At the PBEsol level, MnP-type RuP (at 4 GPa) shows a theoretical band gap of 0.0 eV.